When a (010)-oriented Cu2ZnSiSSe3 surface (Cm) (15.4 Å thick) is calculated with HSEsol, the computed lowest direct bandgap is 2.058 eV. When the (11-20) surface of Cd4ZnS4Te (R3m) (4.1 Å film) is calculated with HISS+SOC, the computed lowest direct bandgap is 3.435 eV.